## zinc-blende AlSb, H_i center, chemical potentials referenced to the elemental phases
rev-vdW-DF2 with HSE06 band edges results
remark: not checked against measurements
formation energy with Fermi level in mid gap: 0.91 eV
most stable charge with Fermi level in mid gap: -1 e

## 4H-SiC [P63mc, No. 186], Pt_C center, 2a site, 4-fold coordinated by Si, average neighbour distance 1.89 Å, with elemental reservoirs
r2SCAN with HSE06 band edges results
remark: not converged with the cell's size; not checked against measurements
formation energy with Fermi level in mid gap: 3.87 eV
most stable charge with Fermi level in mid gap: 2 e

## ZB InP, B_P center, chemical potentials referenced to the elemental phases
r2SCAN+rVV10 with HSE06 band edges results
remark: not checked against measurements
formation energy with Fermi level in mid gap: 3.38 eV
most stable charge with Fermi level in mid gap: -2 e

## tetragonal ZrO2, Cd_Zr center, chemical potentials referenced to the elemental phases
HSE06 results
remark: a hybrid suits this metal reservoir poorly; not checked against measurements
formation energy with Fermi level in mid gap: 8.00 eV
most stable charge with Fermi level in mid gap: -2 e
formation energy with Fermi level at valence band top (charge 0): 10.70 eV
formation energy with Fermi level at valence band top (charge -2): 13.74 eV

## 2H-MoTe2 [P63/mmc], C on Te's site, with the pure elements as reservoirs
HSE06 results
remark: not checked against measurements
formation energy with Fermi level in mid gap: 2.76 eV
most stable charge with Fermi level in mid gap: 0.00 e
formation energy with Fermi level at valence band top (charge 0): 2.76 eV
formation energy with Fermi level at valence band top (charge -1): 3.55 eV

## tetragonal PbTiO3 [P4mm], interstitial As, with the pure elements as reservoirs
rev-vdW-DF2 with HSE06 band edges results
remark: a lower state may be missing; not checked against measurements
formation energy with Fermi level in mid gap: 3.14 eV
most stable charge with Fermi level in mid gap: 3 e

## GaInZnO4 [R3m, No. 160], As_i center, chemical potentials referenced to the elemental phases
rev-vdW-DF2 with HSE06 band edges results
remark: a lower state may be missing; an unsure finite-size correction; not checked against measurements
formation energy with Fermi level in mid gap: 1.67 eV
most stable charge with Fermi level in mid gap: 3 e

## bixbyite Dy2O3, Hf_Dy center, 8a site, 6-fold coordinated by O, average neighbour distance 2.28 Å, with elemental reservoirs
r2SCAN with HSE06 band edges results
remark: a lower state may be missing; the guest's 4f shell is frozen; not checked against measurements
formation energy with Fermi level in mid gap: -0.99 eV
most stable charge with Fermi level in mid gap: 1 e

## rutile SnO2, Li_i center, chemical potentials referenced to the elemental phases
rev-vdW-DF2 with HSE06 band edges results
remark: a lower state may be missing; not checked against measurements
formation energy with Fermi level in mid gap: -2.91 eV
most stable charge with Fermi level in mid gap: 1 e

## B-Ta2O5 [C2/c], interstitial Fe, with the pure elements as reservoirs
r2SCAN with HSE06 band edges results
remark: a lower state may be missing; not checked against measurements
formation energy with Fermi level in mid gap: -1.42 eV
most stable charge with Fermi level in mid gap: 3 e

## ordered Hf0.5Zr0.5O2 [Cmmm, No. 65], Br_O center, at the 4g Wyckoff position with 1 Hf and 2 Zr nearest neighbors averaging 2.10 Å, chemical potentials fixed at their pure-element values
r2SCAN with HSE06 band edges results
remark: not converged with the cell's size; not checked against measurements
formation energy with Fermi level in mid gap: 4.98 eV
most stable charge with Fermi level in mid gap: 1 e

## ScAl7N8 [Cm], Ga on Sc's site, an ordered alloy, with the pure elements as reservoirs
rev-vdW-DF2 with HSE06 band edges results
remark: not checked against measurements
formation energy with Fermi level in mid gap: 1.69 eV
most stable charge with Fermi level in mid gap: 0.00 e

## YAG (Al5Y3O12), Cu_i center, chemical potentials referenced to the elemental phases
rev-vdW-DF2 with HSE06 band edges results
remark: a lower state may be missing; not checked against measurements
formation energy with Fermi level in mid gap: 3.91 eV
most stable charge with Fermi level in mid gap: 1 e

## c-In2O3, Al_i center, chemical potentials referenced to the elemental phases
HSE06 results
remark: a lower state may be missing; not checked against measurements
formation energy with Fermi level in mid gap: -4.76 eV
most stable charge with Fermi level in mid gap: 3 e
formation energy with Fermi level at valence band top (charge +3): -8.67 eV

## 2H-WS2, Zn_W center, chemical potentials referenced to the elemental phases
r2SCAN+rVV10 with HSE06 band edges results
remark: a lower state may be missing; not checked against measurements
formation energy with Fermi level in mid gap: 4.62 eV
most stable charge with Fermi level in mid gap: -1 e

## ferroelectric orthorhombic HfO2, Si_Hf center, chemical potentials referenced to the elemental phases
HSE06 results
remark: a hybrid suits this metal reservoir poorly; not checked against measurements
formation energy with Fermi level in mid gap: 4.71 eV
most stable charge with Fermi level in mid gap: 0.00 e
formation energy with Fermi level at valence band top (charge 0): 4.71 eV
formation energy with Fermi level at valence band top (charge -1): 9.67 eV
formation energy with Fermi level at valence band top (charge -2): 14.74 eV

## zinc-blende ZnSe [F-43m], interstitial Ti, with the pure elements as reservoirs
rev-vdW-DF2 with HSE06 band edges results
remark: a lower state may be missing; not checked against measurements
formation energy with Fermi level in mid gap: 1.41 eV
most stable charge with Fermi level in mid gap: 2 e

## B4 ZnO, K_i center, chemical potentials referenced to the elemental phases
r2SCAN with HSE06 band edges results
remark: a lower state may be missing; not checked against measurements
formation energy with Fermi level in mid gap: 1.83 eV
most stable charge with Fermi level in mid gap: 1 e

## romarchite (SnO), As_O center, chemical potentials referenced to the elemental phases
r2SCAN+rVV10 with HSE06 band edges results
remark: an unsure finite-size correction; not converged with the cell's size; not checked against measurements
formation energy with Fermi level in mid gap: 5.36 eV
most stable charge with Fermi level in mid gap: -1 e

## cubic BP, Al_B center, chemical potentials referenced to the elemental phases
rev-vdW-DF2 with HSE06 band edges results
remark: not checked against measurements
formation energy with Fermi level in mid gap: 2.07 eV
most stable charge with Fermi level in mid gap: 0.00 e

## rutile MgF2 [P42/mnm, No. 136], La_Mg center, chemical potentials referenced to the elemental phases
HSE06 results
remark: a hybrid suits this metal reservoir poorly; not checked against measurements
formation energy with Fermi level in mid gap: -0.96 eV
most stable charge with Fermi level in mid gap: 1 e
formation energy with Fermi level at valence band top (charge +1): -5.69 eV

## α-Ga2O3 [R-3c, No. 167], H_i center, chemical potentials referenced to the elemental phases
HSE06 results
remark: not checked against measurements
formation energy with Fermi level in mid gap: -0.29 eV
most stable charge with Fermi level in mid gap: 1 e
formation energy with Fermi level at valence band top (charge +1): -2.61 eV

## WO3 [P21/c], interstitial Mg, with the pure elements as reservoirs
r2SCAN with HSE06 band edges results
remark: a lower state may be missing; not checked against measurements
formation energy with Fermi level in mid gap: -5.88 eV
most stable charge with Fermi level in mid gap: 2 e

## rutile (TiO2), B_Ti center, chemical potentials referenced to the elemental phases
r2SCAN with HSE06 band edges results
remark: not checked against measurements
formation energy with Fermi level in mid gap: 4.38 eV
most stable charge with Fermi level in mid gap: -1 e